DFT results

A (100) film of WRh2Co (about 8 Å thick ({0001} on the underlying hexagonal axes), with Cu for the outermost Co) was studied in DFT (r2SCAN) (remark: doubtful: a missing or small moment may come from starting with too little spin, or none), where its workfunction equals 5.16 eV. Co3Pt [I4/mmm] was studied in PBEsol+DMFT, where its largest local d moment surviving at long times in the paramagnet equals 0.915 μ_B, its maximum short-time (τ = 0) d-shell moment equals 1.677 μ_B and its quasiparticle mass enhancement equals 2.380. SnGe6Si [R3m] was studied in MS-B86bl, where its density of states within about 0.4 eV of the Fermi energy equals 0.039 states/eV per atom. A neutral tantalum vacancy defect (Vac_Ta) (site 2 of 2) in Ta4InC2P [P-6m2, #187] (32-atom host supercell, chemical potentials taken from the elemental phases) was studied in WC (remark: doubtful: it includes the strain energy of another functional's geometry), where its ΔE_f equals 2.74 eV.